First-principles data

isolated H2S molecule on an unsupported 1H-MoS2 monolayer containing a one-ring hole (three Mo columns and three S columns removed) (dissociatively chemisorbed) was studied in r2SCAN+rVV10 (remark: one such state, which may not be the lowest), where its largest displacement of an atom of the sheet equals 0.44 Å, its net spin moment equals 0.00 μB, its size of the largest atomic moment that opposes the main one (in its PAW sphere) equals 1.58 μB and its size of the largest atomic moment (in its PAW sphere) equals 1.58 μB.
polar orthorhombic (Pca21) ZrO2 with La on 6.25% of the cation sites and compensating vacancies on 1.56% of the O sites ((111) film at 0% biaxial strain, one quasi-random Zr30La2O63 cell, uniform polarization reversal with oxygen crossing the cation planes, through Pbcm) was studied in LDA (remark: not checked against measurements), where its switching barrier equals 125.9 meV per formula unit, its energy of the reversed state relative to the start, with the dopants left in place equals 4.3 meV per formula unit and its spontaneous polarization (half the charge switched along c) equals 65.7 μC/cm².